(001) facet of SnF4, ligand transfer F* + BCl3 → Cl* + BFCl2, which hands Cl to a top Sn atom (originally bonded to 6 F; already with 2 Cl in place of as many F), 1.65 nm² cell / RPBE//r2SCAN+rVV10 (remark: r2SCAN+rVV10 missed its lab check on barriers; includes a rearrangement after desorption) / effective barrier including desorption, defined as the largest rise from any state to a later state: 0.91 eV
thermal atomic layer deposition of nickel on Ni(111) from allyl(cyclopentadienyl)nickel, then NH3, then H2, doses: 10 Pa for 2 s then 100 Pa for 10 s then 100 Pa for 10 s, with 5 s purges / a mean-field microkinetic model on r2SCAN+rVV10//rev-vdW-DF2 (worse than guessing on published processes) (remark: this model missed its lab check; the model has no sink for the precursor's carbon, so any that stays limits growth; no sign that the precursor is stable) / atomic layer deposition window, upper temperature (scanned 50–400 °C): 400 °C
ZrO2 [P21/c], cleavage on the (010) plane, baddeleyite structure, axes a < b < c, β = 99°, cut between atomic planes 0.08 Å apart, with O outermost on both sides / PBEsol on rescaled r2SCAN geometries (remark: not checked against measurements; may depend on the slab's thickness; the slab may have begun to change phase, so it may depend on the thickness) / Griffith work of fracture after relaxation in a 1×1 in-plane cell (both fracture surfaces together): 2.81 J m-2
OH-terminated α-cristobalite SiO2(101) with 4.9 OH nm⁻² as single silanols, reaction Y-O-H* + ZnEt2 → Y-O-ZnEt* + C2H6 (next cycle's ligand exchange; following O-H* + YCp3 → O-Y(C5H5)2* + CpH and then O-Y(C5H5)2* + H2O → O-Y(C5H5)(OH)* + CpH and then O-Y(C5H5)(OH)* + H2O → O-Y(OH)2* + CpH; the grafted Y is bonded to three O and one OH of the surface), 1.63 nm² cell / rev-vdW-DF2//r2SCAN+rVV10 (remark: not checked against measurements; a surface group had already gained or lost an atom, unlike in the equation; the reference surface relaxed to a lower form; the starting fragment isn't quite the equation's) / adsorption energy E_ads of the reactant (negative = exothermic): -0.81 eV / ΔE from infinitely separated reactants to infinitely separated products: -1.07 eV / reaction energy from isolated reactants to adsorbed products (before desorption): -1.32 eV / volatile by-product desorption energy: 0.25 eV